Computed values

crystal, symmetry, system, method, remark, result
TiRuO4, P-421m, +1% uniaxial strain along [001], DFT (PBE), -, ⟨ε⊥⟩ -0.365 %
Nb1 W1, "Pm-3m, #221", -, PW91, doubtful: it includes the strain energy of another functional's geometry, energy relative to the Cmmm phase 4.31 meV/atom